{"compound": "β-Si₃N₄", "system": "antimony substituting for nitrogen, global-minimum configuration found for each charge state", "method": "HSE06", "remark": "not checked against measurements", "relaxation volume (charge 0) [Å³]": 15.5, "slope of the formation energy with tensile biaxial strain in the (001) plane (charge 0) [meV/%]": -372, "slope of the formation energy with tensile strain under uniaxial stress along [100] (charge 0, minimum over orientations) [meV/%]": -288, "slope of the formation energy with tensile strain under uniaxial stress along [100] (charge 0, maximum over orientations) [meV/%]": 103}
{"compound": "gas-phase reaction SbCl2(SMe) → SbCl2 + SMe", "method": "a collision-limit estimate on ωB97M-V//PBE0-D3(BJ)", "remark": "not checked against measurements", "log10 of an upper bound on the high-pressure rate constant in s⁻¹ (200 °C)": -8.1, "log10 of an upper bound on the high-pressure rate constant in s⁻¹ (300 °C)": -3.4, "log10 of an upper bound on the high-pressure rate constant in s⁻¹ (400 °C)": -0.2}
{"compound": "rutile TiO₂", "space_group": "P4₂/mnm", "system": "magnesium substituting for titanium", "method": "DD-RSH-CAM", "transition level above valence band (0/-2) [eV]": 0.81, "transition level below conduction band (0/-2) [eV]": 3.28}
{"compound": "3-layer InSe with AbbA BccB CaaC stacking", "system": "notation starts at the bottom, capitals mark anions, charge added by symmetric dual gating, carriers thermalized at 300 K, structure kept fixed", "method": "rev-vdW-DF2 with spin-orbit coupling", "remark": "not checked against measurements", "share of the carriers on layer 1 from the bottom with 1×10¹³ electrons per cm²": 0.31, "share of the carriers on layer 2 from the bottom with 1×10¹³ electrons per cm²": 0.36, "share of the carriers on layer 3 from the bottom with 1×10¹³ electrons per cm²": 0.34, "share of the carriers on layer 1 from the bottom with 3×10¹³ electrons per cm²": 0.32, "share of the carriers on layer 2 from the bottom with 3×10¹³ electrons per cm²": 0.34, "share of the carriers on layer 3 from the bottom with 3×10¹³ electrons per cm²": 0.34}
{"compound": "N solute at the Σ5 (310)[001] STGB in bcc Mo", "system": "interstitial, 1.27 solute atoms/nm²", "method": "r²SCAN + Landauer transport", "remark": "this method missed its lab check on pure metals' clean boundaries; may not be converged", "specific resistance added to the clean boundary's [fΩ m²]": 0.137, "specific resistance [fΩ m²]": 0.803, "mean electron reflection probability [%]": 49.6, "Landauer conductance per area [×10¹⁵ S/m²]": 0.6181}
{"compound": "the gas-phase dissociative electron attachment e⁻ + FeCpCl → FeCp + Cl⁻", "method": "PBE0-D3(BJ)//ωB97X-D3(BJ)", "remark": "not checked against measurements; a ground state's spin is unsure", "thermochemical threshold energy at 0 K [eV]": 1.21}
{"compound": "gas-phase reaction Ti(NEt2)(OMe)3 → TiH(OMe)3 + EtN=CHMe", "method": "PBE0-D3(BJ)", "remark": "not checked against measurements", "activation enthalpy at 298 K (one step) [kJ/mol]": 178.3, "activation entropy at 298 K and 1 bar (one step) [J/(mol K)]": -27}
{"compound": "Al* on Al-terminated Ni₂Al₃(10-11)", "system": "surface cell area 1.21 nm²", "method": "rev-vdW-DF2", "work function (0.8 per nm²) [eV]": 4.04, "mean Bader charge per adsorbate (0.8 per nm²) [e]": -0.04, "work function (2.5 per nm²) [eV]": 4.20, "mean Bader charge per adsorbate (2.5 per nm²) [e]": -0.05, "work function (4.1 per nm²) [eV]": 4.26, "mean Bader charge per adsorbate (4.1 per nm²) [e]": -0.04}
{"compound": "gas-phase reaction SnMe3(Me-amd) → SnMe3 + Me-amd", "system": "Me-amd: N,N'-dimethylacetamidinato", "method": "a collision-limit estimate on PBE0-D3(BJ)", "remark": "not checked against measurements", "log10 of an upper bound on the high-pressure rate constant in s⁻¹ (200 °C)": -12.4, "log10 of an upper bound on the high-pressure rate constant in s⁻¹ (300 °C)": -6.8, "log10 of an upper bound on the high-pressure rate constant in s⁻¹ (400 °C)": -2.9}
{"compound": "hydroxylated wurtzite ZnO(0001) (5.6 bridging OH/nm²)", "system": "surface Zn atom (bonded to 4 O; 1.3 Å below the adsorbate-free surface's top heavy atom; one of 2 alike) beside reacted HF (split into F (on Zn) and H (on O)), surface concentration Γ = 0.92 nm⁻²", "method": "r²SCAN on r²SCAN+rVV10 geometries", "remark": "the slab has an unscreened polarization field; other products may be lower", "Bader charge of Zn (ground state) [e]": 1.30, "Bader charge of Zn (with the core hole, counting its charge) [e]": 1.86, "range of the initial-state Zn 2p3/2 shifts over the like atoms (highest less lowest) [eV]": 0.07}
{"compound": "the gas-phase dissociative ionization e⁻ + TiClBr → TiCl⁺ + Br + 2 e⁻", "method": "r²SCAN-D4//ωB97X-D3(BJ)", "remark": "not checked against measurements", "thermochemical threshold energy at 0 K [eV]": 11.54}
{"compound": "amorphous phase of In-Ga-Zn-O with 1:3:2 cation stoichiometry", "system": "Zn atom (neighbours O at 1.92, 1.96, 2.03 and 2.49 Å; nearest metal Ga at 2.82 Å; 1.78 Å from the defect) at an O vacancy (charge +1; the missing O was bonded to 1 In, 1 Ga and 2 Zn; nearest metals Ga at 1.6 Å, Zn at 1.8 Å, In at 2.6 Å, Zn at 2.8 Å and Ga at 3.4 Å)", "method": "r2SCAN", "remark": "not checked against measurements; a learned potential made the glass; the isotropic part lacks core polarization; this form is never the stable one in HSE06", "isotropic ⁶⁷Zn hyperfine coupling [MHz]": 81.3, "principal ⁶⁷Zn hyperfine value (smallest in size) [MHz]": 75.5, "principal ⁶⁷Zn hyperfine value (middle in size) [MHz]": 77.2, "principal ⁶⁷Zn hyperfine value (largest in size) [MHz]": 91.1}